According to r²SCAN, ScAsTe (#129) has a ħω_p of 4.91 eV, an rms Fermi velocity ⟨v_F²⟩^(1/2) of 7.74 ×10⁵ m/s, a λ × ρ0 of 18.3 ×10⁻¹⁶ Ω m², a minimum plasma energy ħω_p of 2.39 eV, a maximum Drude plasma frequency of 5.77 eV and a product of bulk resistivity and mean free path (ρ0λ) along the optimal axis of 14.1 ×10⁻¹⁶ Ω m².
According to r2SCAN+rVV10, Bi₂ZnLa (#129) has a ħω_p of 4.56 eV, an rms Fermi velocity ⟨v_F²⟩^(1/2) of 7.80 ×10⁵ m/s, a λ × ρ0 of 20.4 ×10⁻¹⁶ Ω m², a minimum plasma energy ħω_p of 1.42 eV, a maximum Drude plasma frequency of 5.49 eV and a product of bulk resistivity and mean free path (ρ0λ) along the optimal axis of 14.2 ×10⁻¹⁶ Ω m².